GaVTe4 (P2/m) was studied in DFT (r2SCAN), where its net spin moment equals 0.0 μB/atom.

Within r²SCAN+D3(BJ), VCl2I2 (Cmmm, No. 65) is found to have a net spin moment of 0.2 μB/atom.

Within DFT (PBE), Zr9V4Rh (P63/mmc) is found to have a net spin moment of 0.0 μB/atom.

MnCr2CoGe2 (P3m1) was studied in vdW-DF-cx (remark: not the ground state), where its net spin moment equals 0.7 μB/atom.

FeCo3S8 (R-3, No. 148) (-1% biaxial strain in the (0001) plane) was studied in DFT (PBE), where its net spin moment equals 0.2 μB/atom.

Within DFT (r2SCAN), Mg2Mo2FeO8 (Cmce, No. 64) is found to have a net spin moment of 0.2 μB/atom.

Within DFT (PBEsol), La2MnFeSi2 (P-4m2, No. 115) is found to have a net spin moment of 0.3 μB/atom.

Within DFT (PBE), Sc3V3Tl2C2 (P-4m2) (+1% biaxial strain in the (110) plane, other dimensions held) is found to have a net spin moment of 0.3 μB/atom.

Within vdW-DF, MnSe (R-3m) is found to have a net spin moment of 0.0 μB/atom.

FeCoCu (P3m1) was studied in WC, where its net spin moment equals 1.2 μB/atom.

MnCdTe2 (R3m) (spins ferromagnetic) was studied in PBEsol0, where its net spin moment equals 1.2 μB/atom.

HfVSe4 (Pc) was studied in SCAN, where its net spin moment equals 0.2 μB/atom.

Measurements on Co (Fm-3m) find a saturation moment per atom of 1.7 μB (fcc, bulk phase value). Within DFT (PBE), Co (cobalt metal) (Fm-3m, No. 225) is found to have a net spin moment of 1.7 μB/atom.

Within LAK, YMn2Si2 (I4/mmm, No. 139) is found to have a net spin moment of 0.9 μB/atom.

Within DFT (PBE), Ca2Co3As4 (I4/mmm) is found to have a net spin moment of 0.0 μB/atom.

Experimentally, Ni (Fm-3m) has a saturation moment per atom of 0.6 μB (bulk). Within RPBE, Ni (nickel) (Fm-3m, No. 225) is found to have a net spin moment of 0.6 μB/atom.